Computed values

| Compound | Space group | Method | g(EF) [per eV per atom] |
|---|---|---|---|
| Ba2Pd4AuGe3 | P-4m2 | r2SCAN | 0.49 |
| rhombohedral AuPd₈Y₃ | No. 160 | r2SCAN | 0.49 |
| triclinic MnO₂F₄ | No. 2 | r²SCAN+rVV10 | 0.32 |
| monoclinic InPd₆Sr₂ | No. 12 | r2SCAN | 0.32 |
| monoclinic BiSc₄PTe₂ | No. 10 | r2SCAN | 0.52 |
| orthorhombic Ga₂ZrSc | No. 38 | r2SCAN | 0.69 |
| BaAu9Bi2 | R-3m | r2SCAN | 0.34 |
| V5Fe | Cmmm | r2SCAN | 0.90 |
| rhombohedral Al₆CuPdBa₂ | No. 166 | r2SCAN | 0.26 |
| tetragonal Mg₃Sc₄ | No. 139 | r2SCAN | 0.53 |
| monoclinic Ir₄Sc₇La₃ | No. 12 | r2SCAN | 0.94 |
| orthorhombic CrBaSe₃ | No. 20 | r²SCAN+rVV10 | 0.51 |